Ba2AuN (#160) by DFT-HSE06 => enthalpy of formation -0.54 eV atom⁻¹
PbB2S4 (#97) by PET-OMAD-S (machine-learned potential) => enthalpy of formation -0.50 eV atom⁻¹
FeNi2MgN (#123) by DFT (LDA) (remark: doubtful: it includes the strain energy of another functional's geometry) => enthalpy of formation -0.30 eV atom⁻¹
Zr4ZnSiC2 (#187) by SCAN+rVV10 (remark: doubtful: it includes the strain energy of another functional's geometry) => enthalpy of formation -0.74 eV atom⁻¹